Simulation summary

r²SCAN+SOC run on NbPd14Au (space group P4/mmm), neutral Pd vacancy (site 1 of 5), 32-atom cell, from the pure elements finished: ΔEf = 1.6 eV
r2SCAN run on Ca2BiTaO6 (space group R-3), tin on the bismuth site, 1 of 4 replaced finished: theoretical widest band gap in the vicinity of the Fermi level = 1.083 eV, theoretical electronic gap between occupied and empty levels = 0.000 eV
HSE06 run on SrGe2I6 (space group C2/m) finished: theoretical smallest valence-to-conduction band gap at the same k-point = 3.090 eV
LDA run on ZnTe (space group P6_422), bromine on the tellurium site, 1 of 12 replaced finished: theoretical widest band gap in the vicinity of the Fermi level = 0.328 eV, theoretical electronic gap between occupied and empty levels = 0.000 eV; vs experimental value: undoped ZnTe (zinc blende, F-43m): band gap 2.25 eV
MS-PBEl run on ordered CaAl1.5Ga2.5 (space group C222) (remark: doubtful: it includes the strain energy of another functional's geometry) finished: formation enthalpy = -0.3 eV per atom
HSE12s run on YHfCu4(101) slab (space group P4/mmm), film thickness 9.3 Å finished: theoretical energy band gap = 0.0 eV
TM run on YInV2O8 (space group I-4m2) finished: reciprocal of the direction-averaged inverse hole effective mass = 3.892 m_0
PBEsol run on PdAu5In2 (space group Pbam), neutral gold vacancy (site 2 of 3), 32-atom cell, μi = μi(pure element) finished: ΔEf = 0.3 eV
r²SCAN+rVV10 run on Ti3Cu2Al4(001) slab (space group C2/m), film thickness 13.5 Å finished: surface energy per unit area = 2.0 J m-2
r2SCAN run on Nb4AuZnC2 (space group P-6m2), neutral C interstitial, 32-atom cell finished: electronic density of states near the Fermi level (within about 0.4 eV) = 0.412 states/eV per atom
PBEsol run on NbRuSi (space group P-62m) finished: formation enthalpy = -0.7 eV per atom
r2SCAN run on Sc2AgGa (space group P4/mmm), zinc on the gallium site, 1 of 8 replaced finished: electronic density of states near the Fermi level (within about 0.4 eV) = 0.687 states/eV per atom
PBEsol run on FePd9Ag2 (space group P4/mmm), Au substituting for Ag, 1 in 4 finished: electronic density of states near the Fermi level (within about 0.4 eV) = 0.978 states/eV per atom, near-EF spin polarization = -18.90 %, total magnetization of the cell = 9.707 μB, max. atomic spin moment ms = 3.333 μB
HSE06 run on ScPd7Ge2(100) slab (space group I4/mmm), film thickness 4.0 Å finished: theoretical energy band gap = 0.0 eV
PBEsol run on Ca3Mg2Ag (space group P4/mmm) (remark: without LO-TO splitting) finished: highest-frequency Γ mode without LO–TO splitting = 208 1/cm
r2SCAN run on Ca2Al3GaB4O14 (space group R3) finished: CBM effective mass = 0.59 m_0